Calculated properties

| formula | case | method | remark | result |
|---|---|---|---|---|
| Si(111), with one H on each top Si atom | etch step (*Si)GeBr3 + H2O(g) → *SiH + GeBr3(OH)(g) (H2O breaking the last Ge-Si back bond), 1.15 nm² cell | transition-state theory on HSE06-D3(BJ)//r²SCAN+rVV10 with a ωB97M-V cluster correction | r2SCAN+rVV10 missed its lab check on barriers | log10 of the rate of passage through the TS in s⁻¹ per free site from the gas-phase reactant at 1 Torr and 25 °C -38.1; log10 of the rate of passage through the TS in s⁻¹ per free site from the gas-phase reactant at 1 Torr and 250 °C -20.7; log10 of the rate of passage through the TS in s⁻¹ per free site from the gas-phase reactant at 1 Torr and 600 °C -11.2; log₁₀[k(25 °C)/s⁻¹] for reaction from the adsorbed complex -32.3; log₁₀[k(250 °C)/s⁻¹] for reaction from the adsorbed complex -13.7 |
| low-cristobalite SiO2(101) with 4.9 single silanol groups per square nanometre | reaction O-Hf(C5H5)(NMe2)2* + H → O-Hf(C5H5)(NMe2)(NMeCH2)* + H2 (hydrogen abstraction by a radical; following O-H* + HfCp(NMe2)3 → O-Hf(C5H5)(NMe2)2* + HNMe2; the grafted Hf is bonded to one O of the surface), lateral cell area of 1.63 nm² | transition-state theory on HSE06-D3(BJ)//r²SCAN+rVV10 | not checked against measurements | log rate (base 10, s⁻¹ per free site) with the gas at 1 Torr as the initial state, at 100 °C 5.1; log rate (base 10, s⁻¹ per free site) with the gas at 1 Torr as the initial state, at 200 °C 5.1; log rate (base 10, s⁻¹ per free site) with the gas at 1 Torr as the initial state, at 300 °C 5.2; log rate (base 10, s⁻¹ per free site) with the gas at 1 Torr as the initial state, at 400 °C 5.2 |
| Cl/Si(001)-(2×1) with one subsurface Ge atom under the active site | reaction GeH4(g) + Cl* → H* + GeH3Cl(g) (exchange with a surface group; the two bonds swap partners) at a surface Si atom, lateral cell area of 2.36 nm² | transition-state theory on RPBE//r²SCAN+rVV10 | not checked against measurements | log rate (base 10, s⁻¹ per free site) with the gas at 1 Torr as the initial state, at 400 °C -13.9; log rate (base 10, s⁻¹ per free site) with the gas at 1 Torr as the initial state, at 600 °C -10.0; log rate (base 10, s⁻¹ per free site) with the gas at 1 Torr as the initial state, at 800 °C -7.5; log rate (base 10, s⁻¹ per free site) with the gas at 1 Torr as the initial state, at 1000 °C -5.7 |